Computed values

1. orthorhombic Rb2NaZnCl5 (Cmc21, no. 36): r2SCAN+rVV10 shifted to the HSE06 gap threshold energy for direct absorption of 1 per micrometer 5.03 eV, calculated energy difference ΔE (absorption onset minus band gap) 0.32 eV, threshold energy for direct absorption of 10 per micrometer 7.30 eV, direct absorption coefficient at 589 nm 0.00 per μm, ideal solar conversion efficiency of a 0.5 micron thick PV cell without phonon-assisted absorption 0.0 %
2. Rb5IBr4 (Immm): r2SCAN+rVV10 shifted to the HSE06 gap threshold energy for direct absorption of 1 per micrometer 5.16 eV, calculated energy difference ΔE (absorption onset minus band gap) 0.15 eV, threshold energy for direct absorption of 10 per micrometer 6.08 eV, direct absorption coefficient at 589 nm 0.00 per μm, ideal solar conversion efficiency of a 0.5 micron thick PV cell without phonon-assisted absorption 0.0 %
3. trigonal K3AcNb2O8 (P-3m1, no. 164): r2SCAN shifted to the HSE06 gap threshold energy for direct absorption of 1 per micrometer 6.04 eV, calculated energy difference ΔE (absorption onset minus band gap) 0.41 eV, threshold energy for direct absorption of 10 per micrometer 6.39 eV, direct absorption coefficient at 589 nm 0.00 per μm, ideal solar conversion efficiency of a 0.5 micron thick PV cell without phonon-assisted absorption 0.0 %
4. orthorhombic Sr2InAlO5 (Cmc21, no. 36): r2SCAN shifted to the HSE06 gap threshold energy for direct absorption of 1 per micrometer 4.51 eV, calculated energy difference ΔE (absorption onset minus band gap) 0.08 eV, threshold energy for direct absorption of 10 per micrometer 5.50 eV, direct absorption coefficient at 589 nm 0.00 per μm, ideal solar conversion efficiency of a 0.5 micron thick PV cell without phonon-assisted absorption 0.0 %
5. triclinic Cu4O(PO4)2 (P-1, no. 2): r2SCAN shifted to the HSE06 gap threshold energy for direct absorption of 1 per micrometer 3.84 eV, calculated energy difference ΔE (absorption onset minus band gap) 0.00 eV, threshold energy for direct absorption of 10 per micrometer 3.98 eV, direct absorption coefficient at 589 nm 0.00 per μm, ideal solar conversion efficiency of a 0.5 micron thick PV cell without phonon-assisted absorption 0.2 %
6. C16H13CuIN2P (P-1): r2SCAN+rVV10 shifted to the HSE06 gap threshold energy for direct absorption of 1 per micrometer 3.11 eV, calculated energy difference ΔE (absorption onset minus band gap) 0.02 eV, threshold energy for direct absorption of 10 per micrometer 3.36 eV, direct absorption coefficient at 589 nm 0.00 per μm, ideal solar conversion efficiency of a 0.5 micron thick PV cell without phonon-assisted absorption 3.3 %
7. Eu2Si2O7 (P21/c): r2SCAN shifted to the HSE06 gap threshold energy for direct absorption of 1 per micrometer 2.77 eV, calculated energy difference ΔE (absorption onset minus band gap) 0.00 eV, threshold energy for direct absorption of 10 per micrometer 2.91 eV, direct absorption coefficient at 589 nm 0.00 per μm, ideal solar conversion efficiency of a 0.5 micron thick PV cell without phonon-assisted absorption 7.5 %
8. orthorhombic NH4F·NH3 (Pca21, no. 29): r2SCAN+rVV10 shifted to the HSE06 gap threshold energy for direct absorption of 1 per micrometer 6.73 eV, calculated energy difference ΔE (absorption onset minus band gap) 0.19 eV, threshold energy for direct absorption of 10 per micrometer 8.16 eV, direct absorption coefficient at 589 nm 0.00 per μm, ideal solar conversion efficiency of a 0.5 micron thick PV cell without phonon-assisted absorption 0.0 %